| Formula | Symmetry | Case | Method | Remark | Result |
|---|---|---|---|---|---|
| aqueous cleavage of the B-N bond of B(OH)2-NHB(NH2)2 (a cluster model of boron nitride) by F⁻ | - | 1 M etchant, 3 more waters treated explicitly, associative channel | ωB97M-V/SMD//B3LYP-D4 | this method missed its lab check | Gibbs energy of the third intermediate relative to the separated reactants (adduct, 25 °C) 61.7 kJ/mol; Gibbs energy of the fourth transition state relative to the separated reactants (B-N breaks, 25 °C) 73.2 kJ/mol; Gibbs energy of the product complex relative to the separated reactants (25 °C) 8.6 kJ/mol |
| InP (F-43m) with Sn replacing 3.7% of the In atoms (7.3×10²⁰ cm⁻³) | - | regular array of uncharged dopant atoms, r2SCAN+rVV10-optimized cell of the undoped host, spin-orbit effects omitted | HSE06 on r2SCAN geometries | not checked against measurements | shift of the valence band edge on doping (aligned at the host's cores) -0.043 eV; spectral weight kept by the valence band edge 99 %; share of the valence band edge on Sn 0.5 %; shift of the conduction band edge on doping (aligned at the host's cores) -0.229 eV; spectral weight kept by the conduction band edge 81 %; share of the conduction band edge on Sn 9.4 % |
| an adlayer of tmeda on Si-terminated NiSi2(111) | - | 1.54 nm² cell, tmeda: tetramethylethylenediamine | optB88-vdW//rev-vdW-DF2 | not checked against measurements | mean adsorption energy per adsorbate (negative if bound) (0.7 per nm²) -1.64 eV; mean adsorption energy per adsorbate (negative if bound) (1.3 per nm²) -1.52 eV; mean adsorption energy per adsorbate (negative if bound) (2.6 per nm²) -1.40 eV |
| an isolated pair of neutral Sc and Cr atoms | - | lowest electronic state found, relative to the separate atoms | scalar-relativistic ωB97M-V | not checked against measurements | interaction energy (1.1 Å apart) 37.68 eV; interaction energy (1.2 Å apart) 22.75 eV; interaction energy (1.3 Å apart) 13.48 eV; interaction energy (1.4 Å apart) 7.643 eV; interaction energy (1.5 Å apart) 4.206 eV; interaction energy (1.6 Å apart) 2.344 eV |
| SiC | P63mc | slip by 1/3[-1100] on (0001), 4H polytype, in the glide set, under 2% tensile biaxial strain in the plane | LDA on r2SCAN geometries | not checked against measurements | unstable stacking fault energy (relaxed only along the normal) 2771 mJ/m²; fault energy after the whole slip (relaxed only along the normal) 19.8 mJ/m² |
| NH2/NH-terminated a-Si3N4 (4.3 and 4.3 nm⁻², respectively) versus OH-terminated a-SiO2 (4.1 nm⁻²) | - | initial uptake of MoCl5 after the inhibitor trimethoxy(propyl)silane (100 Pa; a layer with a one-molecule gap in each cell wherever it stays), under 10 Pa of precursor | transition-state theory on r2SCAN+rVV10 (no better than guessing on published processes) | this method missed its lab check on sticking probabilities; first steps on ideal surfaces, not a film's selectivity; one patch of a glass that a learned potential made; the slab has a lower form; this approach missed its lab check on selectivity; uptake on Si3N4 may be too high; uptake on SiO2 may be too low | log10 of the uptake rate on Si3N4 over that on SiO2 (250 °C) 1.0; log10 of the uptake rate on Si3N4 over that on SiO2 (400 °C) 1.7; log10 of the uptake rate on Si3N4 over that on SiO2 (550 °C) 1.7 |
| diamond cubic Si | Fd-3m | N on Si's site next to Sn on Si's site, charge 0, spin 1/2, about C3v symmetry, nucleus: Si with 4 Si at 2.35 to 2.36 Å, 7.78 Å from the atom with the most spin, mean of 3 alike | DFT-HSE06 | the isotropic part lacks core polarization | isotropic ²⁹Si hyperfine coupling a -7.15 MHz; axial ²⁹Si hyperfine coupling b (A∥ = a + 2b) -0.60 MHz |
| non-crystalline InGaZnO4 formed by cooling at 270 kelvin per picosecond | - | Ga atom (bonded to 4 O; 2.58 Å from the defect) at interstitial H (charge -1; as a hydroxyl; nearest metals Zn at 2.5 Å, Ga at 2.6 Å, Zn at 2.6 Å, Ga at 2.8 Å and In at 2.8 Å) | LAK on r2SCAN geometries | such values missed their lab check; a learned potential made the glass; it may ionize in a larger cell; metals trap two of the electrons, and in HSE06 such forms are almost never as stable as charge +1 | quadrupole coupling C_Q of ⁷¹Ga -18.9 MHz |
| cubic BN | - | interstitial hydrogen, 1 × 10²⁰ cm⁻³ neutral defects, each with 1 unpaired spin | PBEsol (partly with r2SCAN force constants) + T-matrix and Boltzmann transport | the same calculation in r2SCAN missed its lab check; leaves out scattering by the defect's spin or reorientation; from a small supercell, whose images affect the defect strongly | lattice thermal conductivity at 300 K (with only the defect's force-constant change, as if it had no mass) 581 W/(m K) |
| β-phase Si3N4(0001) with surface densities of 6.0 nm⁻² for fluorine and 6.0 nm⁻² for NH | - | etch step (*N)SiF3 + CHF3(g) → *N(CHF2) + SiF4(g) (CHF3 breaking the last Si-N back bond; once the site has reacted with 2 HF), 1.50 nm² supercell | transition-state theory on ωB97M-V//r2SCAN+rVV10 with a CCSD(T) cluster correction | r2SCAN+rVV10 missed its lab check on barriers; a lower path may exist | log10 of the rate of crossing the barrier in s⁻¹ (from the gas at 1 Torr, per free site, 25 °C) -54.9; log10 of the rate of crossing the barrier in s⁻¹ (from the gas at 1 Torr, per free site, 250 °C) -31.0; log10 of the rate of crossing the barrier in s⁻¹ (from the gas at 1 Torr, per free site, 600 °C) -18.1; log10 of the rate constant of crossing the barrier in s⁻¹ (from the adsorbed state, 25 °C) -49.7; log10 of the rate constant of crossing the barrier in s⁻¹ (from the adsorbed state, 250 °C) -23.7; log10 of the rate constant of crossing the barrier in s⁻¹ (from the adsorbed state, 600 °C) -9.8 |
| reaction IrCp(CO)* → Ir(Cp)* + CO* on Ir(211) | - | - | r2SCAN+rVV10//rev-vdW-DF2 | the same calculation in rev-vdW-DF2 missed its lab check | activation barrier from the adsorbed reactant 0.57 eV |
| GaN | - | substitutional copper on the gallium site, charge 0, spin 1, about Cs symmetry, nucleus: Ga with 4 N at 1.94 to 1.95 Å, 3.23 Å from the atom with the most spin, mean of 2 alike | DFT-HSE06 | the isotropic part lacks core polarization | principal ⁶⁹Ga hyperfine value (smallest in size) -23.8 MHz; principal ⁶⁹Ga hyperfine value (middle in size) -24.9 MHz; principal ⁶⁹Ga hyperfine value (largest in size) -26.2 MHz |
| cyclo[CH(SiI2)CHCHCHCH](ads) → Cp(ads) + SiI2(ads) on the mixed Ru/Si-terminated (110) surface of CsCl-structured RuSi | - | - | r2SCAN+rVV10//rev-vdW-DF2 | the same calculation in rev-vdW-DF2 missed its lab check | activation barrier from the adsorbed reactant 1.02 eV |
| dissociative electron ionisation of an isolated AsO2I molecule giving neutral AsO2, I⁺ and 2 outgoing electrons | - | - | ωB97M-V//ωB97X-D3(BJ) | not checked against measurements | thermochemical threshold energy at 0 K 11.73 eV |
| amorphous SiO2 with an areal OH density of 4.1 groups/nm² | - | reaction O-H* + (O)2Zr(NMe2)2* → (O)3Zr(NMe2)* + HNMe2 (later ligand exchange; following O-H* + Zr(NMe2)4 → O-Zr(NMe2)3* + HNMe2 and then O-H* + O-Zr(NMe2)3* → (O)2Zr(NMe2)2* + HNMe2; the grafted Zr is bonded to two O of the surface), 1.45 nm² supercell | rev-vdW-DF2//r2SCAN+rVV10 | not checked against measurements; may be largely strain; one patch of a glass that a learned potential made | reaction energy (to the separated products) 0.23 eV; reaction energy (to the adsorbed products, before desorption) -0.73 eV; desorption energy of the gaseous product 0.96 eV |
| reaction CH3C(CH)C(CH)CH3* + O* → CH3C(C)C(CH)CH3* + OH* on the Ru(10-11) surface | - | - | harmonic transition-state theory on optB88-vdW//rev-vdW-DF2 | the same calculation in rev-vdW-DF2 missed its lab check on barriers | log10 of the forward rate constant in s⁻¹ (200 °C, per site at unit coverages) 1.2; log10 of the forward rate constant in s⁻¹ (300 °C, per site at unit coverages) 3.3; log10 of the forward rate constant in s⁻¹ (400 °C, per site at unit coverages) 4.9; log10 of the backward rate constant in s⁻¹ (300 °C, per site at unit coverages) 2.7 |